Simulation summary

compound & space group & case & method & remark & result \\
\hline
GeBiSbSe$_{4}$ & No. 160 & 2D sheet, 1-layer & LDA & doubtful & electron affinity (EA) 4.91 eV \\
(100)-oriented Pb$_{3}$Se$_{2}$Te surface & No. 71 & 8.9 Å thick film & HSE06@PBE & - & IP 4.90 eV \\